First-principles data

At the PBEsol level, Ag5AuIn2 (space group C222) ([010] axis strained uniaxially by +1.6%) (remark: doubtful) shows an energy relative to the unstrained cell of 0.625 meV/atom.